DFT results

crystal, space group, system, theory, surface energy [J/m2]
Ag16AsIn15S16Se16 (20-3) surface, C2, -, DFT (r2SCAN), 0.36
Ba4In2S5Te2 (201) surface, P4/mbm, -, DFT (r2SCAN), 0.52
TlTi8Nb8Sb7O48, P1, (1-10) surface, DFT (r2SCAN), 0.81
Ca2S5Sb2 (10-2) surface, P2_1/c, -, r²SCAN+rVV10, 0.46
Mg2In2S5, P3m1, (01-13) surface, r²SCAN+rVV10, 0.53
Cu2HgS2SnTe2 (101) surface, P1, -, r²SCAN+rVV10, 0.46
CrO6Ti2 (11-22) surface, P-31m, -, DFT (PBEsol), 0.75
AlCu2GaSe4 (100) surface, I-4, -, r²SCAN+rVV10, 0.96
B4HfTa2 (100) surface, Immm, -, DFT (r2SCAN), 3.49
AlCo2Ga (110) surface, P4/mmm, -, DFT (r2SCAN), 1.92
AgInS3Zn (20-1) surface, Cm, -, DFT (r2SCAN), 0.48
TiNi2Cu, Pmmn, "(100) surface, no spin", DFT (r2SCAN), 2.08
BaAl2Ge2, Pnma, (001) surface, DFT (r2SCAN), 0.77
Ga3Ti5Zn (0001) surface, P6_3/mcm, -, DFT (r2SCAN), 1.90
NdPd2Si (110) surface, Pnma, -, DFT (r2SCAN), 1.27
Ca2HgN (0001) surface, P6_3/mmc, -, DFT (r2SCAN), 0.56